First-principles data

compound; symmetry; expt.; method; r2SCAN gap with the coupling [eV]
triclinic C₁₀H₇Br₃N₂O; P1̄; -; r2SCAN + SOC; 2.46
InBrF; C2/m; -; r2SCAN + SOC; 2.70
Ag8GeS6; Pmn21; Ag8GeS6 (Pna21): band gap 1.4 eV (single crystal); r2SCAN + SOC; 0.55
rhombohedral NaGaO₂ (sodium metagallate); R3̄m; -; r2SCAN + SOC; 4.04